Calculated properties

compound, space group, case, theory, m_e* [m_0]
Mo2SSe3, P-3m1, +1.5% biaxial strain in the (0001) plane, r2SCAN+rVV10, 0.64
HfZrTi2O8, C2/m, -1% biaxial strain in the (100) plane, r2SCAN, 0.94
CoRh2O4, Fd-3m, -2% biaxial strain in the (001) plane, r2SCAN, 0.52
orthorhombic ferrous disulfide, -, +0.8% uniaxial strain along [001], PBE, 1.48
PbCdS2, P3m1, on the lattice of PbCdSe2, GLLB-SC, 0.37
Mg2Zn3O5, R3m, at 1.5 GPa, PBEsol, 0.22
AgSe, Pnma, on the lattice of AgTe, PBE, 0.47
AlB2N3, Cm, at 2 GPa, optB86b-vdW, 0.90